Simulation summary

[r2SCAN] NiCo2Mn in Fm-3m: crystallographic density Dx = 8.39 g cm⁻³, energy relative to competing phases = 168 meV/atom, cohesive energy (E_coh) = 4.32 eV atom⁻¹, N(EF) = 1.01 per eV per atom